Simulation summary

Na₂AgIn₃ in Pmm2, #25; r²SCAN+rVV10; density 5.83 g cm⁻³; energy relative to competing phases 50 meV/atom; cohesive energy of the solid 2.38 eV/atom; DOS at the Fermi level 0.33 per eV per atom
Cu2ZrTe3 in C2/m; r²SCAN+rVV10; density 6.70 g cm⁻³; cohesive energy of the solid 4.22 eV/atom; DOS at the Fermi level 0.025 per eV per atom
Y₅Ge₄ in Pnma, #62; revTPSS; density 5.73 g cm⁻³; DOS at the Fermi level 0.53 per eV per atom
W₁₀O₂₉ in P2/m, #10; r²SCAN+U+rVV10; density 7.13 g cm⁻³; energy relative to competing phases 15 meV/atom; DOS at the Fermi level 0.11 per eV per atom [measured: density 7.16 g/cm³ (β, theoretical (X-ray) density)]
Rb₂Gd₂Sb₂Se₉ in C2/m, #12; r²SCAN+rVV10; density 5.51 g cm⁻³; energy relative to competing phases -14 meV/atom; cohesive energy of the solid 3.87 eV/atom
Ag2MgSiTe4 in I-42m; r²SCAN+rVV10; density 5.25 g cm⁻³; energy relative to competing phases 30 meV/atom; cohesive energy of the solid 3.17 eV/atom
α-SnS in Pnma, #62; rev-vdW-DF2; density 5.09 g cm⁻³; energy relative to competing phases -123 meV/atom [measured: density 5.08 g/cm³ (288 to 298 K)]
CsGeTaS₅ in P1̄, #2; r2SCAN meta-GGA; density 4.06 g cm⁻³; energy relative to competing phases 17 meV/atom; cohesive energy of the solid 4.40 eV/atom [measured: density 4.363 g/cm³ (triclinic, calculated from X-ray cell)]
ZrTaC₂ in R3̄m, #166; r2SCAN meta-GGA; density 10.26 g cm⁻³; energy relative to competing phases -18 meV/atom; cohesive energy of the solid 8.12 eV/atom; DOS at the Fermi level 0.27 per eV per atom
Cu2FeSnSe4 in I-42m; r2SCAN meta-GGA; density 5.58 g cm⁻³; energy relative to competing phases 28 meV/atom; cohesive energy of the solid 3.59 eV/atom [measured: density 5.63 g/cm³ (tetragonal, X-ray density)]
Cu₂SnSe₂S in Cmc2₁, #36; r²SCAN+rVV10; density 5.53 g cm⁻³; energy relative to competing phases 43 meV/atom; cohesive energy of the solid 3.71 eV/atom; DOS at the Fermi level 0.01 per eV per atom
Sr₁₇Cu₁₈HgP₁₈ in P3̄m1, #164; HSE06 hybrid DFT; density 5.03 g cm⁻³; energy relative to competing phases 25 meV/atom
LiRh31 in Pm-3m; r2SCAN meta-GGA; density 12.14 g cm⁻³; energy relative to competing phases 11 meV/atom; cohesive energy of the solid 5.30 eV/atom; DOS at the Fermi level 1.16 per eV per atom
Pb₁₅Zr₁₆OsO₄₈ in P1, #1; r2SCAN meta-GGA; density 7.86 g cm⁻³; energy relative to competing phases 71 meV/atom; cohesive energy of the solid 6.14 eV/atom
SrLaMgTaO₆ in Pc, #7; r2SCAN meta-GGA; density 6.90 g cm⁻³; energy relative to competing phases -10 meV/atom; cohesive energy of the solid 6.65 eV/atom
RaSr3Ca4Co4(PO4)8 in P1; r²SCAN+U; density 4.08 g cm⁻³; energy relative to competing phases 26 meV/atom